{"compound": "AgCrF4", "space_group": "Cmmm", "method": "r2SCAN+U", "paramagnetic Curie–Weiss temperature [K]": 29}
{"compound": "Li4PbCoO6", "space_group": "#5", "method": "r2SCAN+U", "paramagnetic Curie–Weiss temperature [K]": -4.8}
{"compound": "Ba4CdRu3O12", "space_group": "#12", "method": "DFT-r2SCAN", "paramagnetic Curie–Weiss temperature [K]": -162}
{"compound": "Y5CoTe4", "space_group": "#87", "method": "DFT-r2SCAN", "paramagnetic Curie–Weiss temperature [K]": -314}